Formula & Symmetry & System & Functional & Surface energy σ [J/m2] \\
\hline
GaAlN2 & P3m1 & (11-20) surface, 4.8 Å film & PET-MAD-S 1.6 (machine-learned potential) & 2.25 \\
hexagonal Au$_2$AlSn(11$\bar{2}$0) & P$\bar{6}$m2 & slab thickness = 8.2 Å & SevenNet-0 (machine-learned potential) & 0.45 \\